First-principles data

one Sb atom on free-standing monolayer 1H-TaS2 with O in place of one S of the upper face (where it lands from below) was studied in rev-vdW-DF2 (remark: the same calculation in r2SCAN+rVV10 missed its lab check), where its Δz from the sheet mid-plane (positive upward) equals -3.04 Å.
Within r2SCAN+rVV10, single Cr atom on freestanding 1H-MoS2 monolayer with two adjacent S vacancies in the top S layer (landing site for approach from below) (remark: this method missed its lab check) is found to have a Δz from the sheet mid-plane (positive upward) of -2.94 Å.
Within r2SCAN+rVV10, 1T-HfSe2 monolayer, free-standing, with one top-side Se point vacancy and one Cu atom (adatom arriving from the upper side, at its relaxed position) (remark: this method missed its lab check) is found to have a Δz from the sheet mid-plane (positive upward) of 1.47 Å.
Within rev-vdW-DF2, one Ta atom on free-standing monolayer 1H-NbS2 with one S vacancy in the upper face (at the transition state for passing through) is found to have a Δz from the sheet mid-plane (positive upward) of 1.03 Å, a net Bader charge of Ta of 1.42 e, a Hirshfeld atomic spin moment, Ta of 0.00 Bohr magnetons, a net magnetic moment (spin) of 0 Bohr magnetons, a shortest Ta–S distance d_min of 2.38 Å and a shortest Ta–Nb distance d_min of 2.72 Å.
Within r2SCAN+rVV10, 1T-PtSe2 monolayer, free-standing, with one top-side Se point vacancy and one Al atom (adatom arriving from the upper side, at its relaxed position) (remark: this method missed its lab check) is found to have a Δz from the sheet mid-plane (positive upward) of 0.75 Å.
single Pb atom on freestanding 1H-MoS2 monolayer with two adjacent S vacancies in the top S layer (saddle-point geometry for through-sheet diffusion) was studied in r2SCAN+rVV10, where its Δz from the sheet mid-plane (positive upward) equals -1.31 Å, its net Bader charge of Pb equals 0.70 e, its Hirshfeld atomic spin moment, Pb equals 0.00 Bohr magnetons, its net magnetic moment (spin) equals 0 Bohr magnetons, its shortest Pb–S distance d_min equals 2.39 Å and its shortest Pb–Mo distance d_min equals 2.61 Å.
Within r2SCAN+rVV10, single Zn atom on suspended single-layer GaS with one V_S in the top face (landing site for approach from below) (remark: this method missed its lab check) is found to have a Δz from the sheet mid-plane (positive upward) of -5.40 Å.
individual Pd atom on a free-standing 1H-TaS2 monolayer in which O occupies one S site of the upper S plane (adatom arriving from the upper side, at its relaxed position) was studied in rev-vdW-DF2 (remark: the same calculation in r2SCAN+rVV10 missed its lab check), where its Δz from the sheet mid-plane (positive upward) equals 2.83 Å.
single Sb atom on suspended single-layer 1H-MoS2 with one V_S in the top face (adatom arriving from the upper side, at its relaxed position) was studied in r2SCAN+rVV10 (remark: this method missed its lab check), where its Δz from the sheet mid-plane (positive upward) equals 2.07 Å.
Within r2SCAN+rVV10, single Cs atom on suspended single-layer 1H-WSe2 with one V_Se in the top face (saddle-point geometry for through-sheet diffusion) is found to have a Δz from the sheet mid-plane (positive upward) of -1.36 Å, a net Bader charge of Cs of 0.57 e, a Hirshfeld atomic spin moment, Cs of 0.08 Bohr magnetons, a net magnetic moment (spin) of 1 Bohr magnetons, a shortest Cs–Se distance d_min of 2.72 Å and a shortest Cs–W distance d_min of 2.75 Å.
h-BN monolayer, free-standing, with a 21.8° tilt grain boundary of 5- and 7-membered rings with like-atom B-B bonds, and one Ag atom (saddle-point geometry for through-sheet diffusion) was studied in r2SCAN+rVV10, where its Δz from the sheet mid-plane (positive upward) equals -0.33 Å, its net Bader charge of Ag equals 0.02 e, its Hirshfeld atomic spin moment, Ag equals 0.17 Bohr magnetons, its net magnetic moment (spin) equals 1 Bohr magnetons, its shortest Ag–N distance d_min equals 2.01 Å and its shortest Ag–B distance d_min equals 2.02 Å.
Within r2SCAN+rVV10, 1T-HfS2 monolayer, free-standing, with one top-side S point vacancy and one Ga atom (saddle-point geometry for through-sheet diffusion) is found to have a Δz from the sheet mid-plane (positive upward) of -1.54 Å, a net Bader charge of Ga of 0.20 e, a shortest Ga–S distance d_min of 2.29 Å, a shortest Ga–Hf distance d_min of 2.57 Å and a distortion energy of the sheet of 2.06 eV.
Within r2SCAN+rVV10, one Pd atom on free-standing monolayer 1H-MoTe2 with one Te vacancy in the upper face (where it lands from below) (remark: this method missed its lab check) is found to have a Δz from the sheet mid-plane (positive upward) of -3.04 Å.
h-BN monolayer, free-standing, with a 21.8° tilt grain boundary of 5- and 7-membered rings with like-atom B-B bonds, and one Cr atom (saddle-point geometry for through-sheet diffusion) was studied in r2SCAN+rVV10, where its Δz from the sheet mid-plane (positive upward) equals -0.10 Å, its net Bader charge of Cr equals 0.95 e, its Hirshfeld atomic spin moment, Cr equals 1.99 Bohr magnetons, its net magnetic moment (spin) equals 2 Bohr magnetons, its shortest Cr–N distance d_min equals 1.85 Å and its shortest Cr–B distance d_min equals 1.87 Å.
Within r2SCAN+rVV10, individual Na atom on a free-standing 1H-MoSe2 monolayer in which O occupies one Se site of the upper Se plane (adatom arriving from the upper side, at its relaxed position) (remark: this method missed its lab check) is found to have a Δz from the sheet mid-plane (positive upward) of 3.16 Å.
Within r2SCAN+rVV10, 1T-PtSe2 monolayer, free-standing, with one top-side Se point vacancy and one Zn atom (landing site for approach from below) (remark: this method missed its lab check) is found to have a Δz from the sheet mid-plane (positive upward) of -1.97 Å.